First-principles data

With DFT-r2SCAN, we obtain for La2CuAg (Amm2, no. 38) a ħω_p of 3.44 eV, a Fermi velocity vF (rms) of 3.82 ×10⁵ m/s, a figure of merit ρ0λ of 17.1 ×10⁻¹⁶ Ω m², a lowest plasma frequency ωp of 3.14 eV, a max. plasma freq. of 3.71 eV and a ρ0λ along the best axis of 15.5 ×10⁻¹⁶ Ω m².

Calculations on La2ScIr4Ge3 (P-4m2) with DFT-r2SCAN yield a ħω_p of 3.33 eV, a Fermi velocity vF (rms) of 4.06 ×10⁵ m/s, a figure of merit ρ0λ of 19.0 ×10⁻¹⁶ Ω m², a lowest plasma frequency ωp of 2.97 eV, a max. plasma freq. of 3.49 eV and a ρ0λ along the best axis of 16.9 ×10⁻¹⁶ Ω m².

Calculations on Zr6CoS2 (Pnnm, no. 58) with DFT-r2SCAN yield a ħω_p of 2.55 eV, a Fermi velocity vF (rms) of 2.38 ×10⁵ m/s, a figure of merit ρ0λ of 20.6 ×10⁻¹⁶ Ω m², a lowest plasma frequency ωp of 1.18 eV, a max. plasma freq. of 4.02 eV and a ρ0λ along the best axis of 9.34 ×10⁻¹⁶ Ω m².

With DFT-r2SCAN, we obtain for Ti3GaN (P4/mbm, no. 127) a ħω_p of 2.39 eV, a Fermi velocity vF (rms) of 2.32 ×10⁵ m/s, a figure of merit ρ0λ of 21.5 ×10⁻¹⁶ Ω m², a lowest plasma frequency ωp of 2.23 eV, a max. plasma freq. of 2.66 eV and a ρ0λ along the best axis of 18.7 ×10⁻¹⁶ Ω m².

Calculations on Nb5Cu4Ge4 (I4/m, no. 87) with DFT-r2SCAN yield a ħω_p of 2.44 eV, a Fermi velocity vF (rms) of 3.44 ×10⁵ m/s, a figure of merit ρ0λ of 29.5 ×10⁻¹⁶ Ω m², a lowest plasma frequency ωp of 2.12 eV, a max. plasma freq. of 2.97 eV and a ρ0λ along the best axis of 20.7 ×10⁻¹⁶ Ω m².

With DFT-r2SCAN, we obtain for Sr2PtAlO6 (P-1, no. 2) a ħω_p of 2.31 eV, a Fermi velocity vF (rms) of 2.16 ×10⁵ m/s, a figure of merit ρ0λ of 20.2 ×10⁻¹⁶ Ω m², a lowest plasma frequency ωp of 2.27 eV, a max. plasma freq. of 2.35 eV and a ρ0λ along the best axis of 19.5 ×10⁻¹⁶ Ω m².

With DFT-r2SCAN, we obtain for V7Ge (I4/mmm, no. 139) a ħω_p of 2.09 eV, a Fermi velocity vF (rms) of 1.60 ×10⁵ m/s, a figure of merit ρ0λ of 19.7 ×10⁻¹⁶ Ω m², a lowest plasma frequency ωp of 1.94 eV, a max. plasma freq. of 2.16 eV and a ρ0λ along the best axis of 18.8 ×10⁻¹⁶ Ω m².

With r²SCAN+rVV10, we obtain for Rb3SnBiSb2 (Cm, no. 8) a ħω_p of 0.30 eV, a Fermi velocity vF (rms) of 2.60 ×10⁵ m/s, a lowest plasma frequency ωp of 0.23 eV and a max. plasma freq. of 0.36 eV.

Calculations on La3PtBi (Pnma) with r²SCAN+rVV10 yield a ħω_p of 1.22 eV, a Fermi velocity vF (rms) of 1.59 ×10⁵ m/s, a figure of merit ρ0λ of 57.8 ×10⁻¹⁶ Ω m², a lowest plasma frequency ωp of 1.05 eV, a max. plasma freq. of 1.35 eV and a ρ0λ along the best axis of 47.6 ×10⁻¹⁶ Ω m².

With DFT-r2SCAN, we obtain for Dy2Au2Sn (P42/mnm) a ħω_p of 3.41 eV, a Fermi velocity vF (rms) of 5.37 ×10⁵ m/s, a figure of merit ρ0λ of 25.0 ×10⁻¹⁶ Ω m², a lowest plasma frequency ωp of 2.84 eV, a max. plasma freq. of 4.33 eV and a ρ0λ along the best axis of 14.9 ×10⁻¹⁶ Ω m².

With DFT-r2SCAN, we obtain for Ti3Al5 (Pmmm, no. 47) a ħω_p of 3.79 eV, a Fermi velocity vF (rms) of 4.10 ×10⁵ m/s, a figure of merit ρ0λ of 15.3 ×10⁻¹⁶ Ω m², a lowest plasma frequency ωp of 3.45 eV, a max. plasma freq. of 4.20 eV and a ρ0λ along the best axis of 13.3 ×10⁻¹⁶ Ω m².

Calculations on La4Ni13C4 (Cmmm) with DFT-r2SCAN yield a ħω_p of 1.87 eV, a Fermi velocity vF (rms) of 1.89 ×10⁵ m/s, a figure of merit ρ0λ of 30.6 ×10⁻¹⁶ Ω m², a lowest plasma frequency ωp of 1.81 eV, a max. plasma freq. of 1.99 eV and a ρ0λ along the best axis of 28.9 ×10⁻¹⁶ Ω m².